First-principles data

rhombohedral Pt2NiAl3 [R3m] by PBEsol -> density of states N(E) averaged over approximately EF ± 0.4 eV 0.510 states/eV per atom
trigonal Ba3SrTaNbO9 [P3m1] by SevenNet-l3i5 (machine-learned potential) -> enthalpy of formation -2.91 eV/atom
Ba2CaF6 [Immm], Cs substituting for Ba, 1 in 8 by r2SCAN -> a 4.264 Å, b-axis length 6.025 Å, lattice constant c 12.51 Å, doped-site bond distance d_avg, averaged over the 8 nearest neighbours 2.865 Å, relative change in volume per atom 1.794 %
orthorhombic TaIr5 [Cmmm], (100) slab, 3.9-Å-thick slab by HSE12s (remark: doubtful: it includes the strain energy of another functional's geometry) -> surface formation energy 3.54 J/m^2
monoclinic In5Ga3Te4Se4 [Cm], atomically thin sheet, 2 monolayers by r2SCAN+D3(BJ)-ATM -> energy of cleavage 0.28 J/m^2
hexagonal Sr2Hg3Al [P-6m2] by PET-MAD-S 1.6 (machine-learned potential) -> K0 36 GPa
triclinic Ir8SiO15 [P1], middle impurity pair by PBEsol -> density of states N(E) averaged over approximately EF ± 0.4 eV 0.569 states/eV per atom, binding energy Eb of the defect pair (negative for attraction) -0.571 eV
trigonal Co2In3 [P-3m1], (0001) slab, 10.5-Å-thick slab by PBEsol -> net spin moment 0.10 μB/atom
orthorhombic CdNbVO6 [Amm2] by SG4 (remark: doubtful: the cell and its end members may not have kept one structure) -> E_mix (ref. CdV2O6 and CdNb2O6, both Amm2) -1.802 meV per atom
orthorhombic LaZn4 [Cmcm], V_{Zn}^0 center (site 1 of 3), simulation box of 30 atoms by optB88-vdW -> density of states N(E) averaged over approximately EF ± 0.4 eV 0.648 states/eV per atom
Ti4FeNi [P4/mmm], (101) surface, 11.3 Å film by PBEsol -> surface formation energy 2.45 J/m^2
trigonal MgCd2Hf3N6 [P31m] by N12-SX -> hole effective mass mh* harmonically averaged over directions 0.480 m_e
tetragonal Rh3CoAl4 [P4/mmm] by MS1 -> density of states N(E) averaged over approximately EF ± 0.4 eV 0.243 states/eV per atom, degree of spin polarisation around EF 26.73 %, maximum atom-resolved spin moment 0.737 μB
ilmenite-type CuVO3 [R-3], Pb substituting for V, 1 in 8 by r2SCAN -> a 5.019 Å, lattice constant c 14.02 Å, doped-site bond distance d_avg, averaged over the 3 nearest neighbours 2.109 Å, relative change in volume per atom 3.390 %
tetragonal RuCuAl4 [P4/mmm], (101) slab, 13.4-Å-thick slab by r2SCAN (remark: doubtful: the k-mesh, or the interpolation on it, may be too coarse) -> density of states N(E) averaged over approximately EF ± 0.2 eV 0.462 states/eV per atom
cubic indium(II) telluride [Fm-3m] by r2SCAN+SOC (remark: doubtful) -> density of states N(E) averaged over approximately EF ± 0.4 eV 0.475 states/eV per atom